compound; space group; expt.; theory; result
Lu2NBr3; C2/m, monoclinic; -; DFT-HSE06; "calculated least direct gap 3.30 eV; calculated band gap with spin-orbit coupling 2.87 eV"
C13H12ClNO2; P-1, triclinic; -; DFT-HSE06; "calculated least direct gap 3.79 eV; calculated band gap with spin-orbit coupling 3.78 eV"
HgCdTe2 (mercury cadmium telluride); Cm, monoclinic; -; GW (G0W0 from r2SCAN); "calculated least direct gap 0.68 eV; quasiparticle weight at valence top 0.72; quasiparticle weight at conduction bottom 0.74; calculated band gap with spin-orbit coupling 0.44 eV; calculated least direct gap with spin-orbit coupling 0.44 eV"
C16H28N2NiO8; P-1; -; r2SCAN+rVV10; calculated least direct gap 2.74 eV
Tl2AgRuCl6 (thallium silver ruthenium chloride); C2/m, monoclinic; -; r2SCAN+rVV10; "calculated least direct gap 0.54 eV; calculated band gap with spin-orbit coupling 0.43 eV"
Li2CeMgSe4; P2/m; -; DFT-r2SCAN; calculated least direct gap 0.91 eV
KNaGa2I4 (potassium sodium gallium iodide); P2/m, monoclinic; -; r2SCAN+rVV10; "calculated least direct gap 2.75 eV; calculated band gap with spin-orbit coupling 2.67 eV"
MgSr3Sb2O9; P-3m1, trigonal; -; DFT-HSE06; "calculated least direct gap 3.21 eV; calculated band gap with spin-orbit coupling 2.99 eV; calculated least direct gap with spin-orbit coupling 3.21 eV"
Gd2TeS2; P-3m1, trigonal; -; DFT-HSE06; "calculated least direct gap 2.57 eV; calculated band gap with spin-orbit coupling 2.33 eV"
C16H12N2O2; P-1, triclinic; -; DFT-HSE06; "calculated least direct gap 3.67 eV; calculated band gap with spin-orbit coupling 3.60 eV"
Rb2BeO2 (rubidium beryllium oxide); P21/c, monoclinic; -; DFT-HSE06; "calculated least direct gap 4.38 eV; calculated band gap with spin-orbit coupling 4.29 eV"
BaTe4O9; C2/c; -; DFT-HSE06; "calculated least direct gap 4.41 eV; calculated band gap with spin-orbit coupling 4.23 eV; calculated least direct gap with spin-orbit coupling 4.38 eV"
NaCuZr2F11 (sodium copper zirconium fluoride); P-1, triclinic; -; DFT-HSE06; calculated least direct gap 5.10 eV
SrBi2Ta2O9; I4/mmm; SrBi2Ta2O9 (Cmc21): band gap 3.94 eV (photoconductivity); DFT-HSE06; "calculated least direct gap 4.12 eV; calculated band gap with spin-orbit coupling 3.16 eV; calculated least direct gap with spin-orbit coupling 3.56 eV"
CuFr4Si2O7; P-1, triclinic; -; DFT-r2SCAN; "calculated least direct gap 1.69 eV; calculated band gap with spin-orbit coupling 1.64 eV"
Ta2Na2SeS3; P3m1, trigonal; -; DFT-HSE06; "calculated least direct gap 1.60 eV; calculated band gap with spin-orbit coupling 0.96 eV; calculated least direct gap with spin-orbit coupling 1.40 eV"